First-principles data

LAK on r2SCAN geometries predicts that an O atom (neighbours Ga at 1.86 Å (which has 3 O), Ga at 1.87 Å (4 O), Ga at 2.06 Å (5 O); 2.69 Å from the defect) at an O vacancy with one H 3.6 Å away (charge 0; as H on metal; the missing O was bonded to 2 Ga and 1 Zn; the metals nearest to the vacant site are Ga at 1.6 Å, Ga at 1.8 Å, Zn at 2.1 Å, Ga at 3.2 Å and Ga at 3.3 Å) in amorphous Ga-Zn oxide (Ga:Zn = 2:1) (remark: a learned potential made the glass; this form is never the stable one in HSE06) has a net s spin on the atom (in its PAW sphere) of 0.006 electrons and a net p spin on the atom (in its PAW sphere) of 0.071 electrons.

r2SCAN meta-GGA gives an O atom (neighbours Ga at 1.82 Å (which has 4 O), In at 2.10 Å (6 O), In at 2.17 Å (3 O); 2.78 Å from the defect) at an O vacancy with one H 3.0 Å away (charge 0; as H on metal; the missing O was bonded to 2 Ga and 1 Zn; the metals nearest to the vacant site are Zn at 2.1 Å, In at 2.1 Å, In at 2.5 Å, Ga at 3.2 Å and Ga at 3.6 Å) in non-crystalline In–Ga–Zn oxide with [In]:[Ga]:[Zn] = 2:3:1 (remark: a learned potential made the glass; this form is never the stable one in HSE06) a net s spin on the atom (in its PAW sphere) of 0.007 electrons and a net p spin on the atom (in its PAW sphere) of 0.050 electrons.

LAK on r2SCAN geometries gives an In atom (neighbours O at 2.12, 2.13, 2.18, 2.19, 2.25 and 2.43 Å; nearest metal Ga at 3.33 Å; 4.85 Å from the defect) at an O vacancy holding one H (charge 0; as H on metal; the missing O was bonded to 3 Ga and 1 Zn; nearest metals Ga at 1.7 Å, Ga at 1.9 Å, Ga at 2.5 Å, Zn at 2.7 Å and Ga at 3.6 Å) in amorphous In-Ga-Zn oxide (In:Ga:Zn = 1:4:1) (remark: a learned potential made the glass; it may ionize in a larger cell; this form is never the stable one in HSE06) a net s spin on the atom (in its PAW sphere) of 0.008 electrons, a net p spin on the atom (in its PAW sphere) of 0.003 electrons and a net d spin on the atom (in its PAW sphere) of 0.001 electrons.

LAK on r2SCAN geometries gives an H atom (neighbours Ga at 1.55 Å (which has 3 O); nearest O at 2.54 and 2.73 Å) at an O vacancy holding one H (charge 0; as H on metal; the missing O was bonded to 2 Ga and 1 Zn; nearest metals Ga at 1.8 Å, Ga at 1.8 Å, Ga at 3.5 Å, Zn at 3.6 Å and Zn at 3.6 Å) in amorphous GaZnO_x (Ga/Zn = 1/1) (remark: a learned potential made the glass; this form is never the stable one in HSE06) a net s spin on the atom (in its PAW sphere) of 0.034 electrons.

HSE06 on r2SCAN geometries predicts that an O atom (neighbours Ga at 1.85 Å (which has 4 O), In at 2.14 Å (6 O), In at 2.26 Å (6 O); 2.76 Å from the defect) at an O vacancy with one H 2.8 Å away (charge 0; as H on metal; the missing O was bonded to 2 In and 1 Ga; the metals nearest to the vacant site are Ga at 1.8 Å, Ga at 2.3 Å, In at 2.4 Å, Zn at 2.5 Å and In at 2.9 Å) in amorphous In-Ga-Zn oxide (In:Ga:Zn = 4:2:3) (remark: a learned potential made the glass; it may ionize in a larger cell; this form is never the stable one in HSE06) has a net s spin on the atom (in its PAW sphere) of 0.004 electrons and a net p spin on the atom (in its PAW sphere) of 0.029 electrons.

r2SCAN meta-GGA predicts that an H atom (neighbours Ga at 1.62 Å (which has 3 O), Zn at 2.09 Å (3 O), In at 2.30 Å (5 O); nearest O at 2.63 and 2.71 Å) at an O vacancy holding one H (charge 0; as H on metal; the missing O was bonded to 2 In, 1 Ga and 1 Zn; nearest metals Ga at 1.8 Å, Zn at 2.0 Å, In at 2.3 Å, In at 3.6 Å and In at 3.7 Å) in amorphous InGaZnO4 (cooled at 270 K/ps) (remark: a learned potential made the glass; this form is never the stable one in HSE06) has a net s spin on the atom (in its PAW sphere) of 0.001 electrons.

HSE06 on r2SCAN geometries gives an H atom (neighbours In at 1.91 Å (which has 4 O), In at 1.96 Å (5 O); nearest O at 2.62 and 2.71 Å) at an O vacancy holding one H (charge 0; as H on metal; the missing O was bonded to 4 In; nearest metals In at 1.8 Å, In at 2.4 Å, In at 2.7 Å, In at 2.7 Å and Zn at 3.4 Å) in amorphous InZnO_x (In/Zn = 5/1) (remark: a learned potential made the glass; it may ionize in a larger cell; this form is never the stable one in HSE06) a net s spin on the atom (in its PAW sphere) of 0.014 electrons.

HSE06 on r2SCAN geometries gives a Ga atom (neighbours O at 1.84, 1.86, 1.86 and 1.86 Å; nearest metal Ga at 2.75 Å; 4.21 Å from the defect) at an O vacancy with one H 2.3 Å away (charge 0; as H on metal; the missing O was bonded to 3 Ga; the metals nearest to the vacant site are Ga at 1.6 Å, Ga at 1.7 Å, Ga at 1.9 Å, Zn at 3.2 Å and Ga at 3.3 Å) in amorphous Ga-Zn oxide (Ga:Zn = 5:1) (remark: a learned potential made the glass; this form is never the stable one in HSE06) a net s spin on the atom (in its PAW sphere) of 0.003 electrons, a net p spin on the atom (in its PAW sphere) of 0.003 electrons and a net d spin on the atom (in its PAW sphere) of 0.000 electrons.

HSE06 on r2SCAN geometries gives an In atom (neighbours O at 2.08, 2.19, 2.22, 2.23, 2.25 and 2.61 Å; nearest metal Ga at 3.09 Å; 3.42 Å from the defect) at an O vacancy with one H 2.7 Å away (charge 0; as H on metal; the missing O was bonded to 2 In and 2 Ga; the metals nearest to the vacant site are In at 1.9 Å, Ga at 2.1 Å, In at 2.2 Å, Ga at 2.5 Å and Ga at 3.6 Å) in amorphous InGaO_x (In/Ga = 2/1) (remark: a learned potential made the glass; this form is never the stable one in HSE06) a net s spin on the atom (in its PAW sphere) of 0.002 electrons, a net p spin on the atom (in its PAW sphere) of 0.001 electrons and a net d spin on the atom (in its PAW sphere) of 0.000 electrons.

HSE06 on r2SCAN geometries predicts that an In atom (neighbours O at 2.05, 2.12, 2.18 and 2.19 Å; H at 1.72 Å; nearest metal In at 3.02 Å; 1.72 Å from the defect) at an O vacancy with one H 2.4 Å away (charge 0; as H on metal; the missing O was bonded to 3 In and 1 Ga; the metals nearest to the vacant site are Ga at 1.6 Å, In at 2.3 Å, In at 2.5 Å, In at 3.6 Å and Ga at 3.8 Å) in non-crystalline In–Ga–Zn oxide with [In]:[Ga]:[Zn] = 3:1:1 (remark: a learned potential made the glass; it may ionize in a larger cell; this form is never the stable one in HSE06) has a net s spin on the atom (in its PAW sphere) of -0.004 electrons, a net p spin on the atom (in its PAW sphere) of 0.003 electrons and a net d spin on the atom (in its PAW sphere) of 0.008 electrons.

LAK on r2SCAN geometries predicts that a Ga atom (neighbours O at 1.87, 1.88 and 1.95 Å; H at 2.19 Å; nearest metal Ga at 2.72 Å; 1.77 Å from the defect) with the most spin in its sphere at an O vacancy holding one H (charge 0; as H on metal; the missing O was bonded to 2 In and 2 Ga; nearest metals Ga at 1.8 Å, In at 2.0 Å, In at 2.3 Å, Ga at 2.5 Å and Ga at 3.7 Å) in amorphous InGaO_x (In/Ga = 1/2) (remark: a learned potential made the glass; it may ionize in a larger cell; this form is never the stable one in HSE06) has a net s spin on the atom (in its PAW sphere) of 0.197 electrons, a net p spin on the atom (in its PAW sphere) of 0.121 electrons and a net d spin on the atom (in its PAW sphere) of -0.001 electrons.

LAK on r2SCAN geometries gives an O atom (neighbours Ga at 1.83 Å (which has 3 O), Zn at 1.95 Å (4 O), Zn at 2.09 Å (4 O), In at 2.39 Å (5 O); 2.63 Å from the defect) at an O vacancy with one H 4.0 Å away (charge 0; as H on metal; the missing O was bonded to 2 In and 2 Zn; the metals nearest to the vacant site are Ga at 1.8 Å, In at 2.0 Å, Zn at 2.1 Å, Zn at 2.8 Å and Zn at 3.3 Å) in non-crystalline In–Ga–Zn oxide with [In]:[Ga]:[Zn] = 1:1:2 (remark: a learned potential made the glass; this form is never the stable one in HSE06) a net s spin on the atom (in its PAW sphere) of 0.008 electrons and a net p spin on the atom (in its PAW sphere) of 0.100 electrons.